Computed values

We ran DFT-r2SCAN on Mn2NbGa (Fm-3m) and found that its stiffness coefficient c11 is 148 GPa, its stiffness coefficient c12 is 96.3 GPa and its stiffness coefficient c44 is 94.9 GPa. We ran DFT-r2SCAN on Hf1 Rh3 Ti2 (P4/mmm) and found that its reflectance dip wavelength is 460 nm and its reflectance at the dip minimum is 45 %. When S4 Sn1 Sr2 (P2₁/c) is calculated with r2SCAN with spin–orbit coupling, the VB spin splitting is 0.00 meV, the valence-band spin-splitting coefficient α is 0.00 eV Å, the energy separation of the spin-split conduction bands is 0.00 meV and the linear spin-splitting coefficient of the conduction band is 0.00 eV Å. We ran r2SCAN+rVV10 on Bi1 Pd1 Se3 Y1 (Cmcm) and found that its g(EF) is 0.041 per eV per atom. When RbGaBr3 (P21/c) is calculated with DFT-HSE06, the calculated Eg^dir is 4.45 eV and the calculated Eg^SOC is 4.34 eV. When O7 W2 Y2 (C2/m) is calculated with r2SCAN+U shifted to the HSE06 gap, the calculated absorption onset energy minus bandgap is 0.21 eV, the direct-transition absorption onset at α = 10 × 10⁴ cm⁻¹ is 4.15 eV, the 589 nm absorption coefficient due to k-conserving transitions is 8.5 per μm and the theoretical maximum power conversion efficiency of a 0.5 μm thick solar cell from direct absorption is 25.0 %. When Bi4 Nb2 O11 (P1̄) is calculated with DFT-r2SCAN, the electron band mass is 1.70 m_0. When SrNiRhGa2 (I-4m2) is calculated with DFT-r2SCAN, the mean atomic volume is 18.6 A^3/atom. When La2 Ru1 (Pnma) is calculated with DFT-r2SCAN, the La 5d contribution to N(EF) in states per eV per La atom is 0.56, the La 4f contribution to N(EF) in states per eV per La atom is 0.042 and the Ru 4d contribution to N(EF) in states per eV per Ru atom is 0.27. When Mn5 O22 P6 (P2₁/c) is calculated with DFT-HSE06, the calculated bandgap Eg for a single spin orientation is 5.32 eV. When Au2 Ba6 Ni1 (Pnnm) is calculated with DFT-r2SCAN, the calculated Eg^SOC is 0.00 eV. When Ba4 Se6 Zr1 (R3̄c) is calculated with r2SCAN+rVV10, the E_form is -2.21 eV atom⁻¹.